DFT results

According to r²SCAN with HSE06 band edges, a P-on-Ge antisite defect in chalcopyrite magnesium germanium phosphide (optimal growth conditions for forming the defect) has a formation energy at the VBM for charge state +1 of -0.10 eV, a formation energy at the VBM for charge state 0 of 1.65 eV and a formation energy at the VBM for charge state -1 of 3.56 eV.
At the r²SCAN with HSE06 band edges level, Li on the Ca site in CaGa<sub>2</sub>Se<sub>4</sub> (calcium selenogallate) (Fddd, #70) (16g position, fractional coordinates 0.12, 0.12, 0.37, growth environment where the defect forms most readily) (remark: further charges may be stable) shows a formation energy at the VBM for charge state 0 of 1.34 eV and a formation energy at the VBM for charge state -1 of 1.77 eV.